- Ba₄Hf₃TiO₁₂ in Amm2: DFT (r2SCAN) stiffness coefficient c11 323 GPa, stiffness coefficient c12 89.7 GPa, stiffness coefficient c13 90.2 GPa, stiffness coefficient c22 289 GPa, stiffness coefficient c23 86.3 GPa, stiffness coefficient c33 278 GPa
- CuSbF7 in Imma: DFT (r2SCAN) stiffness coefficient c11 86.3 GPa, stiffness coefficient c12 23.1 GPa, stiffness coefficient c13 9.7 GPa, stiffness coefficient c22 55.0 GPa, stiffness coefficient c23 14.1 GPa, stiffness coefficient c33 9.7 GPa
- ScPd₆Zn₅ in Cmmm: DFT (r2SCAN) stiffness coefficient c11 205 GPa, stiffness coefficient c12 124 GPa, stiffness coefficient c13 132 GPa, stiffness coefficient c22 206 GPa, stiffness coefficient c23 131 GPa, stiffness coefficient c33 182 GPa
- ordered Hf₀.₅Ti₁.₅Mn in P4/mmm: DFT (r2SCAN) stiffness coefficient c11 112 GPa, stiffness coefficient c12 46.8 GPa, stiffness coefficient c13 64.0 GPa, stiffness coefficient c33 108 GPa, stiffness coefficient c44 50.6 GPa, stiffness coefficient c66 58.7 GPa